Computed values

Crystal, Space group, System, Method, Remark, Result
non-crystalline In–Ga–Zn oxide with [In]:[Ga]:[Zn] = 1:1:2, -, "Zn atom (bonded to 4 O at 1.91 to 2.04 Å), defect-free quenched configuration #5", HSE06 on r2SCAN geometries, such values missed their lab check; a learned potential made the glass, ⁶⁷Zn C_Q -13.6 MHz
Pb2Bi2Te5, P-3m1, r2SCAN structure, r2SCAN, "without dispersion, so weakly bound layers or chains may lie too far apart; its Fermi surface is small, so slight doping could change this greatly; it has a gap, or nearly one, in some functional, so may be no metal", "specific Sharvin conductance, (0001) plane 0.0132 ×10¹⁵ S/m²; specific Sharvin conductance, (10-10) plane 0.0263 ×10¹⁵ S/m²; specific Sharvin conductance, (11-20) plane 0.0266 ×10¹⁵ S/m²; specific Sharvin conductance, (10-11) plane 0.0259 ×10¹⁵ S/m²"
single gas-phase pair of neutral Al and K atoms, -, "screened-to-unscreened ratio of the internuclear potential, for the lowest state found", scalar-relativistic r2SCAN, not checked against measurements, Coulomb screening function at an internuclear distance of 2.6 Å -6.84e-05; Coulomb screening function at an internuclear distance of 2.8 Å -0.000315
otherwise hydrogen-terminated silicon (001)-(2×1) with one germanium atom just below the adsorption site, -, "reaction SiHCl3(g) → SiHCl2* + Cl* (dissociative adsorption) at the two atoms of one dimer (bare Si and bare Si), periodic surface cell, 2.36 nm²", r2SCAN+rVV10, -, "zero-point vibrational contribution to the activation energy out of the adsorbed precursor state -0.01 eV; ZPE correction to the apparent activation barrier, measured from the separated reactants 0.00 eV; zero-point energy correction to the adsorption energy before reaction 0.01 eV; zero-point vibrational energy (ZPVE) correction to the reaction energy of the product relative to the separated reactants 0.03 eV"
atomic Al adsorbed on Al-terminated θ-CuAl2(001) precovered with 10.9 O per nm², -, cell cross-section 1.46 nm^2, rev-vdW-DF2, the surface itself rearranges; the layer has a lower arrangement that the search missed; may include a further rebuilding of the surface, net QTAIM charge on the adsorbate 2.36 e; Δφ on adsorption -0.09 eV; highest harmonic vibrational frequency of the adsorbate 559 cm^-1
reaction RhH(PF3)4(g) + 2 Al(CH3)2Cl(g) → RhAl(s) + Al(CH3)Cl2(g) + 4 PF3(g) + 2 CH3(g) + CH4(g), -, -, RPBE//rev-vdW-DF2, "this method missed its lab check, putting depositions too far uphill", "ΔE_elec of reaction 2.24 eV; ΔrG at 200 °C, pi = 1 bar for every gas -1.42 eV; ΔrG at 300 °C, pi = 1 bar for every gas -2.10 eV; ΔrG at 400 °C, pi = 1 bar for every gas -2.77 eV"
gaseous HiPr-amd, -, "name: N,N'-diisopropylacetamidine", ωB97M-V//ωB97X-D3(BJ), -, cation relaxation energy (E_relaxed − E_neutral geometry) -0.35 eV
"antipolar o-HfO2 (201) film (Pbca, freestanding, 3 cation layers thick)", -, "10.0 x 5.2 x 5.0 Å reference cell for hkl, uncovered surfaces", r2SCAN+rVV10, "not checked against measurements; the film left that phase as it relaxed, and what it became depends on the search", average metal–oxygen bond distance for surface O bonded to 2 cations 2.02 angstrom; average q_Bader of surface O bound to 2 cations -1.29 e; average metal–oxygen bond distance for surface O bonded to 3 cations 2.14 angstrom; average q_Bader of surface O bound to 3 cations -1.29 e
LuNiP, P63/mmc, structure optimized with r2SCAN, r2SCAN with spin–orbit coupling, -, average Fermi velocity 4.99 ×10⁵ m/s
hafnium zirconate, Pc, "Al_{Zr}-H_{i} complex, orthorhombic (polar), alternately stacked (001) planes of Hf and Zr, defect charge 0, C1 point symmetry", HSE06 at r2SCAN's lattice, further local modes may be missing, H-O bond distance at the defect site 0.973 angstrom; d(H···O) from the defect H to the closest acceptor it faces 1.857 angstrom
molybdenum monophosphide, P-6m2, "aluminum diffusion by exchange with a vacancy, substitutional on the Mo site, paired with V_Mo", optB86b-vdW on r2SCAN geometries, the same calculation in r2SCAN missed its lab check; a structure wasn't relaxed in its final electronic state; a saddle isn't fully relaxed, activation energy of diffusion at a fixed vacancy concentration 3.63 eV
clean Si(001)-(2×1) with one subsurface As atom just below the reaction site, -, "reaction SiH3CH3(g) → SiH2CH3* + H* (dissociative adsorption) at the two atoms of one dimer (bare Si and bare Si), periodic surface cell, 2.36 nm²", r2SCAN+rVV10, not checked against measurements; its electronic state is in doubt, "pre-reaction adsorption energy, negative when bound -0.56 eV"
amorphous hydrogenated silicon carbonitride (a-SiCN:H) containing 39 at.% hydrogen (Si36N22C28H54 model), -, "reaction Si-C + HBr → Si-Br + H-C of one molecule with one Si-C bond, single typical site: bond length 1.87 Å, Si under attack with 1 N and 3 C neighbors, departing C with 2 H and 2 Si neighbors and angles to the bond of 105°, 113° and 117°", r2SCAN+rVV10, this method missed its lab check on reaction energies; the glass is a bond-switching model, "ΔGr (T = 25 °C, pi = 1 bar for every gas) 0.95 eV; ΔGr (T = 400 °C, pi = 1 bar for every gas) 1.55 eV; ΔGr (T = 900 °C, pi = 1 bar for every gas) 2.31 eV"
SiF3CH3 adsorbed on Si-terminated TiSi2(111) (Strukturbericht C54), -, -, r2SCAN+rVV10//rev-vdW-DF2, the same calculation in rev-vdW-DF2 missed its lab check, "chemisorption or physisorption energy (negative if bound) -0.30 eV; E_f (vs. CH4(g), SiH4(g), HF(g), H2(g)) -4.42 eV"
"MeCp–SiCl bond cleavage in adsorbed cyclo[C(CH3)(SiCl)CHCHCHCH] on Si-terminated PtSi(011) (both fragments adsorbed, axes b < a < c)", -, -, rev-vdW-DF2, "this method missed its lab check; the surface itself rearranges; no saddle, as the path falls straight to the products", Ea along the proposed path (from the adsorbed reactant) 0.69 eV
cyclo[CH2CH2CH2CHCH] adsorbed on Al-terminated γ-TiAl(110), -, -, rev-vdW-DF2, -, ΔZPE_ads 0.01 eV; net QTAIM charge on the adsorbate -0.08 e; ΔΦ_ads at an area of 1.37 nm² per adsorbate -0.46 eV; highest harmonic vibrational frequency of the adsorbate 3093 cm^-1